Calculated properties

HISS gives a (110)-oriented surface of Zr2CoNiSb2 (space group I-42d, No. 122) (slab thickness = 4.3 Å) (remark: doubtful: it includes the strain energy of another functional's geometry) a surface energy of 1.68 J/m^2. PET-MAD-S 1.6 (machine-learned potential) gives the (001) surface of IrAl3 (space group Cmcm) (12.7 Å film) a surface energy of 2.00 J/m^2. r2SCAN meta-GGA gives a (110)-oriented surface of ordered Hf0.5Ti0.5Si2 (space group Pmma, No. 51) (slab thickness = 7.6 Å) a surface energy of 1.68 J/m^2. optPBE-vdW gives a (11-20)-oriented surface of ZnSiO3 (zinc metasilicate) (space group R3m, No. 160) (slab thickness = 9.4 Å) (remark: doubtful: it includes the strain energy of another functional's geometry) a surface energy of -0.03 J/m^2. DFT (PBEsol) gives the (100) surface of NiZn13 (space group C2/m) (10.4 Å film) a surface energy of 1.05 J/m^2. DFT (PBEsol) predicts that the (100) surface of Rb2AgBiCl6 (space group I4/m) (14.6 Å film) has a surface energy of 0.19 J/m^2. r2SCAN meta-GGA gives a (100)-oriented surface of Zn3SSeTe (space group Imm2, No. 44) (slab thickness = 6.0 Å) a surface energy of 0.41 J/m^2. EAM (force field) gives the (11-20) surface of MgTi5 (space group P-6m2) (7.3 Å film) a surface energy of 1.32 J/m^2. HSE06 hybrid DFT predicts that the (10-10) surface of Hf6GaBi2 (space group P-62m) (19.7 Å film) (remark: doubtful: it includes the strain energy of another functional's geometry) has a surface energy of 1.50 J/m^2. r2SCAN+D3(BJ)+SOC gives the (010) surface of ZrTaW2C4 (space group P21/m) (6.2 Å film) (remark: doubtful: it includes the strain energy of another functional's geometry) a surface energy of 3.36 J/m^2. HSE06 hybrid DFT gives a (110)-oriented surface of SrCd2 (space group Imma, No. 74) (slab thickness = 8.5 Å) a surface energy of 0.68 J/m^2. HSEsol predicts that a (100)-oriented surface of TaFe2Pt (space group I-4m2, No. 119) (slab thickness = 7.4 Å) (remark: doubtful: it includes the strain energy of another functional's geometry) has a surface energy of 2.69 J/m^2. HISS+SOC gives the (110) surface of AlSb (space group P42/mnm) (13.3 Å film) (remark: doubtful: it includes the strain energy of another functional's geometry) a surface energy of 0.69 J/m^2. HSE06 hybrid DFT predicts that a (110)-oriented surface of MgZrPtAg (space group F-43m, No. 216) (slab thickness = 9.3 Å) (remark: doubtful: it includes the strain energy of another functional's geometry) has a surface energy of 1.26 J/m^2. r2SCAN meta-GGA predicts that the (100) surface of PbSbO2I (space group Cmcm) (5.7 Å film) has a surface energy of 0.39 J/m^2. r2SCAN meta-GGA predicts that a (010)-oriented surface of Ti2AgAl3 (space group Cmmm, No. 65) (slab thickness = 18.6 Å) has a surface energy of 1.98 J/m^2.